At the DFT-PBEsol level, Al1 Co2 Ge1 Si1 (space group Cm, No. 8) shows a volume of 12.6 Å³/atom.
According to DFT-r2SCAN, Au3 Ba1 Si1 (space group I4mm, No. 107) has a volume of 22.6 Å³/atom.
At the PET-OMat-S (machine-learned potential) level, Co1 Mo1 Ni2 Si5 (space group I-4m2, No. 119) shows a volume of 13.6 Å³/atom.
According to DFT-PBEsol, CrMo5Ge2 (space group P-4m2) has a volume of 14.3 Å³/atom.
According to MACE-MPA-0+D3(BJ) (machine-learned potential), La1 O6 Pt1 Sb1 (space group P312, No. 149) has a volume of 14.0 Å³/atom.
At the PET-OMat-S (machine-learned potential) level, Ag1 Cu1 Mg4 (space group I422, No. 97) shows a volume of 19.5 Å³/atom.
According to DFT-PBEsol, Ag3 F1 S2 Se1 Te1 (space group Cm, No. 8) has a volume of 22.6 Å³/atom.
At the DFT-HSE06 level, Cd1 Pb4 S1 Se2 Te2 (space group Cm, No. 8) shows a volume of 29.4 Å³/atom.